rev-vdW-DF2 run on clean Co(0001) single-crystal surface, ordered monolayer of the thiol C12H10S (R-SH → RS* + ½ H2, R = biphenyl-4-yl), 3.81 molecules per nm², 2 per cell finished: mean number of bonds to the surface = 3 per molecule, mean bond length from the molecule's S to the surface's Co = 2.29 Å
rev-vdW-DF2 run on uncovered (0001) face of ruthenium, band of the rock of CH3 bonded to C (mixed with the skeletal bend at N bonded to two C and Ru; the 5th highest in wavenumber of 5 such; one mode per cell) at the reacting site after the step SiH3(NiPr2) → SiH3* + NiPr2*, 1.0 nm² cell (remark: such values missed their lab check in r2SCAN+rVV10; the product may have lower forms) finished: harmonic wavenumber = 435 cm-1
r2SCAN on r2SCAN+rVV10 geometries run on (0001)-oriented hexagonal La2O3 with a hydroxylated surface carrying 10.0 OH sites per nm², surface O atom (bonded to H and La, and to Hf of the adsorbate; donating an H bond to O; 0.2 Å above the adsorbate-free surface's top heavy atom) beside the adsorbed product of the step O-Hf(C5H5)(NMe2)2* + H2O → O-Hf(C5H5)(NMe2)(OH)* + HNMe2 (earlier: HfCp(NMe2)3 binds at O-H and loses NMe2 as HNMe2), coverage 0.83 per nm² (remark: one of several forms of this termination; the surface is metastable, as it has a lower form; the product may have lower forms; a little less sure, as it converged slowly) finished: Bader charge of O (with the core hole, counting its charge) = -0.85 e
DFT-r2SCAN run on amorphous oxide with a metal composition of In:Ga:Zn = 1:1:2, O atom (neighbours Zn at 1.86 Å (which has 3 O), Ga at 1.87 Å (4 O), Ga at 1.89 Å (4 O); 3.33 Å from the defect) at an O vacancy (charge +2; the missing O was bonded to 2 In and 1 Ga; nearest metals In at 2.3 Å, In at 2.3 Å, Ga at 3.2 Å, Ga at 3.3 Å and Ga at 3.3 Å) (remark: such values missed their lab check; a learned potential made the glass; includes a lasting rearrangement of the glass) finished: quadrupole coupling C_Q of ¹⁷O = 5.57 MHz, field-gradient asymmetry η = 0.50
harmonic transition-state theory on r2SCAN+rVV10//rev-vdW-DF2 run on reaction Co(CH2CHCH2)(CO)3* → Co(CH2CHCH)(CO)3* + H* on Si-terminated CoSi2(111) precovered with 5.4 CH3 per nm², 1.49 nm² cell (remark: the same calculation in rev-vdW-DF2 missed its lab check on clean surfaces' barriers; the surface itself rearranges; may be too fast, as any rise to the separated fragments isn't counted) finished: log10 of the forward rate constant in s⁻¹ (200 °C) = 0.5, log10 of the forward rate constant in s⁻¹ (300 °C) = 2.7, log10 of the forward rate constant in s⁻¹ (400 °C) = 4.2
ωB97X-D3(BJ) run on transition state for the gas-phase ligand-exchange reaction TiBr4 + GeH4 → TiHBr3 + GeH3Br, singlet path finished: Ge-Br distance (forming bond) = 2.58 Å, Ge-Br Mayer bond order (forming bond) = 0.52
r2SCAN+rVV10//rev-vdW-DF2 run on reaction O3* → O2* + O* on Rh(211) precovered with 1.7 hfac per nm², 1.78 nm² cell, hfac: hexafluoroacetylacetonate (remark: the same calculation in rev-vdW-DF2 missed its lab check on clean surfaces' barriers; the layer has a lower arrangement that the search missed; the search may have missed a lower arrangement of the layer; the slab's lower magnetic state isn't used) finished: reverse activation barrier from the separately adsorbed products = 2.84 eV, energy of the transition state relative to the gas-phase reactant = -3.24 eV
DFT-PBEsol run on diffusion of the N self-interstitial along the Σ13 (510)[001] symmetric tilt grain boundary in rock-salt TiN (remark: not checked against measurements; may depend on the cell's width) finished: migration barrier (along [1-50]) = 4.06 eV, migration barrier in the easiest direction minus the bulk's = 0.20 eV, migration barrier in the easiest direction minus the bulk's, plus the segregation energy = -4.10 eV
rev-vdW-DF2 run on uncovered (110) face of molybdenum, band of the bend of CH bonded to two C and two Mo (mixed with the skeletal bend at CH bonded to two C and two Mo; the 7th highest in wavenumber of 7 such; 3 modes per cell) at the reacting site after the step RuCp2 → Ru(C5H5)* + C5H5*, 1.1 nm² cell (remark: not checked against measurements; the product may have lower forms) finished: infrared intensity (per cell, field normal to the surface) = 0.7 km/mol
DLPNO-CCSD(T)/CBS//B3LYP-D4 plus ωB97M-V/SMD solvation run on aqueous-phase Si–H scission of SiF3-H by the NH2O⁻ ion, 3 further explicit waters, etchant at 1 mol/L, associative path (remark: this method missed its lab check) finished: Gibbs energy barrier at 25 °C (largest rise from the reactants or any minimum reached first, even off the path) = 57.3 kJ/mol, log10 of the Eyring rate per bond in s⁻¹ (25 °C, 1 mol/L of etchant) = 2.8
B3LYP-D4/C-PCM run on AlCl2(H2O)–OAl(OH)2(H2O) + H2O (aqueous Al–O cleavage, Al2O3 cluster model), 3 further explicit waters, in pure water, hydrolysis (remark: this method missed its lab check; the metal has fewer neighbors than in many solids, so may react far more easily than its film; the metal may hold too few waters; ωB97M-V's barriers on metals are below measured ones; forms with a further bridge, which can be much lower, were left out) finished: Gibbs energy rise at 25 °C (between the two points that set ωB97M-V's barrier) = 55.3 kJ/mol
r2SCAN with half a core hole run on a-InGaO (In:Ga = 1:5), O atom (of a hydroxyl; neighbours Ga at 2.07 Å (which has 5 O), In at 2.24 Å (6 O), In at 2.26 Å (6 O); H at 0.978 Å; 0.98 Å from the defect) at interstitial H (charge +1; as a hydroxyl; nearest metals In at 2.4 Å, Ga at 2.5 Å, In at 2.6 Å, Ga at 3.0 Å and Ga at 3.4 Å), 1 eV broadening, energy scale calibrated to ZnO's measured peak (remark: such values missed their lab check; a learned potential made the glass) finished: onset of the O K-edge absorption (where the cross-section reaches 0.25 Mb) = 533.87 eV, centroid of the O K-edge absorption (over 528 to 548 eV) = 540.27 eV, peak energy of the O K-edge absorption (1st of 4 peaks) = 535.9 eV, peak energy of the O K-edge absorption (2nd of 4 peaks) = 537.5 eV, peak energy of the O K-edge absorption (3rd of 4 peaks) = 539.6 eV, peak energy of the O K-edge absorption (4th of 4 peaks) = 542.0 eV
r2SCAN on HSE06 geometries run on monoclinic ZrO2, magnesium–vacancy complex (Mg_Zr–V_O), charge -1, spin 1/2, on the O site with 3 Zr at a mean 2.09 Å, about C1 symmetry, nucleus: O with 4 Zr at 2.16 to 2.28 Å, 2.23 Å from the atom with the most spin finished: quadrupole coupling eQVzz/h of ¹⁷O = -0.59 MHz, net spin on the atom (in its Voronoi cell) = 0.011 electrons
DFT-PBEsol run on substitutional Ag on Cu sites at the (112)[1-10] symmetric tilt grain boundary of θ-phase CuAl2, one solute atom per 0.83 nm² (remark: not checked against measurements; the fracture surfaces are metastable) finished: Rice-Wang change in the work of separation per solute atom (negative if embrittling) (solute at its most stable site on either fracture surface) = -0.26 eV
LDA on r2SCAN+rVV10 geometries run on freestanding (110)-oriented rutile TiO2 (P42/mnm) film 6 cation layers thick, 2×1 cell, bare, doped with 1 Zr for Ti per 38 Å² cell, dopants in the second cation layer (remark: the same calculation in r2SCAN+rVV10 missed its lab check) finished: segregation energy from the film's middle (negative if favorable) = -0.027 eV per Zr
r2SCAN+rVV10//rev-vdW-DF2 run on solid Fe(C7H6N)(C5H5) (C7H6N has SMILES N#CC[c-]1cccc1), molecular crystal, space group P21/c, 4 formula units per primitive cell (remark: the same calculation in rev-vdW-DF2 missed its lab check on differences between like compounds; melting and decomposition are ignored) finished: log10 of the vapor pressure in Pa (25 °C) = -2.3, log10 of the vapor pressure in Pa (50 °C) = -0.9, log10 of the vapor pressure in Pa (100 °C) = 1.3, log10 of the vapor pressure in Pa (150 °C) = 3.0, sublimation temperature at a vapor pressure of 1 Torr = 395 K
r2SCAN+rVV10 run on alpha-quartz SiO2(10-10) carrying 7.6 vicinal silanols per square nanometre, gain peak (mostly the antisymmetric deformation of CH3 bonded to Si) in the infrared difference spectrum (after less before, reacting groups only, field normal to the surface, 20 cm-1 line width) of the step O-H* + SiMe3(NMe2) → O-SiMe3* + HNMe2, 1.3 nm² cell (remark: such values missed their lab check in r2SCAN+rVV10; the product may have lower forms) finished: harmonic wavenumber = 1460 cm-1
PBEsol ΔSCF on r2SCAN+rVV10 geometries run on bare monoclinic HfO2(001), surface Hf atom (bonded to 4 O, and to C of the adsorbate; 0.9 Å below the adsorbate-free surface's top heavy atom) beside intact adsorbed SiMe3(NHSiMe3), coverage 0.95 per nm² (remark: its lab check passed, but had no case like this; the surface is metastable, as it has a lower form; its calibration, in a metal, may not carry over; at best metastable, as a reacted form is lower; a bond of the surface opens; less sure for a transition metal in a compound) finished: core-level Hf 4f7/2 binding energy (from the vacuum level of the adsorbate-free surface, calibrated to one measured line) = 22.00 eV
ωB97X-D3(BJ) run on insertion reaction IrH(PF3)4 + SiH2 → Ir(SiH3)(PF3)4 in the gas phase finished: Ir-H distance (reacting bond in the first reactant) = 1.63 Å, Ir-H Mayer bond order (reacting bond in the first reactant) = 0.72, Hirshfeld charge on the Ir in the first reactant = -0.23 e
DFT-r2SCAN run on a-InGaO (In:Ga = 1:1), O vacancy holding one H (charge 0; as H on metal; the missing O was bonded to 3 In and 1 Ga; nearest metals Ga at 1.7 Å, In at 2.2 Å, In at 2.7 Å, In at 2.8 Å and Ga at 3.5 Å) (remark: not checked against measurements; a learned potential made the glass; this form is never the stable one in HSE06) finished: standard deviation of the whole ESR pattern from In, Ga and H hyperfine splittings = 114.3 mT, standard deviation of the whole ESR pattern from In, Ga and H hyperfine splittings (without the nucleus that adds most) = 74.0 mT, participation ratio of the spin (as a share of a cell of about 180 atoms) = 0.037
r2SCAN on HSE06 geometries run on wurtzite AlN (space group P63mc), Sr on Al's site, charge +2, spin 3/2, about Cs symmetry, nucleus: Sr with 5 N at 2.26 to 2.93 Å, part of the defect, 2.3 Å from the atom with the most spin (remark: the ground state is unsure; rough, as it's sensitive to the k-mesh) finished: quadrupole coupling eQVzz/h of ⁸⁷Sr = -25.2 MHz
r2SCAN on r2SCAN+rVV10 geometries run on free-standing (111) slab of polar orthorhombic (Pca21) ZrO2 with 6 cation layers, polar axis c, with 1 × (OH⁻ added on the positive face and H⁺ added on the negative face), doped with 2 Y for Zr and 1 O vacancy per 46 Å² cell, dopants in the outermost cation layer at the polarization's positive face (remark: the same calculation in r2SCAN+rVV10 missed its lab check; includes a lasting rearrangement of the host) finished: segregation energy from the film's middle (negative if favorable) = -1.009 eV per Y
HSE06 on r2SCAN geometries run on a-GaZnO (Ga:Zn = 1:2), Zn atom (bonded to 4 O; 2.74 Å from the defect) at interstitial H (charge -1; as H on metal; nearest metals Zn at 1.6 Å, Zn at 2.0 Å, Zn at 2.7 Å, Zn at 2.9 Å and Zn at 3.0 Å) (remark: such values missed their lab check; a learned potential made the glass; usually not the lowest form at this charge; includes a lasting rearrangement of the glass) finished: quadrupole coupling C_Q of ⁶⁷Zn = 29.3 MHz
HISS run on an O vacancy near the interface of SiO2 on Si0.5Ge0.5(001) strained to Si, 2.0 Å into the amorphous SiO2 from interface 1, total charge +1, reaction: among the atoms of Si-H-Si, a step that breaks Si-H and forms Si-Si and O-H (remark: one path at one site in one model; a more direct path may be much lower; not checked against measurements) finished: forward barrier = 3.01 eV
r2SCAN+rVV10 run on (0001) surface of LaF3, ligand transfer F* + AlCl(CH3)2 → Cl* + AlF(CH3)2, which hands Cl to a top La atom (originally bonded to 9 F; already with 1 Cl in place of as many F), 1.33 nm² cell (remark: this method missed its lab check on barriers; a higher saddle may lie on the way; a lower path may exist; a more strongly bound state lies off this path; other bonds change too; the ligand ends on another atom; the products lie above the transition state; the saddle covers only part of the step; the saddle may be that of another motion) finished: overall barrier (largest rise from any state to a later one, desorption included) = 1.50 eV
rev-vdW-DF2//r2SCAN+rVV10 run on bare MgO(100), reaction MgCl2(N2H4)* + N2H4(g) → MgCl2(N2H4)2* at a top Mg atom (originally bonded to 5 O), 1.41 nm² cell (remark: not checked against measurements; a state may be metastable) finished: reaction energy of the ligand's uptake = -1.06 eV
r2SCAN+rVV10 run on non-polar orthorhombic (Pbcn) HfO2 with C on 1.56% of the anion sites and compensating vacancies on 1.56% of the O sites, stress-free, Hf32CO62 cell (remark: not checked against measurements) finished: shortest edge of the pseudocubic cell = 4.968 Å, middle edge of the pseudocubic cell = 5.160 Å, longest edge of the pseudocubic cell = 5.612 Å
DFT-r2SCAN run on La diffusion along the coincidence interface of Rh(111) with Al-terminated α-Al2O3(0001), matched at 3:1 surface cells, rotated by 30°, Al2O3 strained by -2.2% and -2.2% (remark: this method missed its lab check; an idealized interface; the cell's two interfaces act on each other across the thin layer) finished: energy of the substitutional La above the most stable state of La there = 0.72 eV, energy of the pair of substitutional La and a vacancy on Rh sites above the most stable state of La there = 0.00 eV
LAK on r2SCAN geometries run on a-GaZnO (Ga:Zn = 5:1), Ga atom (neighbours O at 1.82, 1.84, 1.89 and 1.90 Å; nearest metal Ga at 3.06 Å; 2.35 Å from the defect) at interstitial H (charge +1; as a hydroxyl; nearest metals Ga at 2.4 Å, Ga at 2.5 Å, Ga at 2.7 Å, Ga at 3.1 Å and Ga at 3.4 Å) (remark: such values missed their lab check; a learned potential made the glass; includes a lasting rearrangement of the glass) finished: quadrupole coupling C_Q of ⁷¹Ga = 16.5 MHz, field-gradient asymmetry η = 0.79
transition-state theory on r2SCAN+rVV10 run on amorphous hydrogenated carbon (a-C:H) containing 36 at.% hydrogen (C96H54 model), reaction C=C + NH3 → C(NH2)-CH of one molecule with one C=C bond, at one 1.35 Å bond picked as typical, with the attacked C bonded to 3 C, and the double bond's other C to 1 H and 2 C at angles of 120° and 124° to the bond (remark: not checked against measurements; the glass is a bond-switching model; may be several orders of magnitude too high; no tunnelling or back reaction) finished: log10 of the rate constant in s⁻¹ (once the molecule is beside the bond, 25 °C) = -54.5, log10 of the rate per bond in s⁻¹ (in equilibrium with the gas at 1 bar, 25 °C) = -54.6
CCSD(T)//ωB97X-D3(BJ) run on gas-phase dissociation GeH2(NMe2)2 → GeH(NMe2)2 + H (remark: not checked against measurements) finished: bond dissociation energy at 0 K = 3.47 eV
HISS run on wurtzite GaN (space group P63mc), arsenic–nitrogen complex (As_N–N_i), net spin 0 μB at charge +3 and 1 μB at charge +2 (remark: it has rearranged away from the named sites; one charge is never the lowest (negative U); one vibration describes it poorly; such barriers missed their lab check, and real ones can be far lower) finished: classical capture barrier from the configuration-coordinate curves (hole capture at charge +2) = 0.00 eV